When a Ga atom (neighbours O at 1.82, 1.84, 1.84 and 1.90 Å; nearest metal In at 3.01 Å; 2.5 Å from the defect) at interstitial H (charge +1; as a hydroxyl; nearest metals Ga at 2.5 Å, Zn at 2.5 Å, Zn at 2.7 Å, Ga at 2.8 Å and Ga at 3.0 Å) in am-InGaZnO4 is calculated with DFT-r2SCAN (remark: not checked against measurements; a learned potential made the glass; includes a lasting rearrangement of the glass; without the cell's charged background, about 0.2 eV higher per unit of positive charge; with the core hole its sign may differ), the initial-state Ga 1s core-level binding energy shift relative to the Ga average in the defect-free film is 0.21 eV and the Ga 1s binding energy shift without final-state effects, relative to the same atom in the absence of the defect is 0.68 eV.